Compound & System & Functional & Remark & C 1s core-level binding energy (CLBE, from the surface's pre-adsorption vacuum level, aligned to one measured peak) [eV] \\
\hline
(101)-oriented α-cristobalite SiO2 with surface concentrations of 2.4 × 10¹⁴ OSi(CH3)3/cm² and 2.4 × 10¹⁴ OH/cm² & C atom (in a molecule with no bond to the surface; bonded to 2 H, N and C; one of 4 alike) of intact adsorbed Hf(NEtMe)4, coverage 0.61 per nm² & r2SCAN ΔSCF on r2SCAN+rVV10 geometries & its lab check passed, but had no case like this; one of several forms of this termination & 290.17 \\